Simulation summary

InBa$_2$I$_3$F$_2$ (I4/mmm, no. 139) | HSE | calculated energy band gap: 1.98 eV
KLaHf2S6 (C2/m) | HSE | calculated energy band gap: 2.94 eV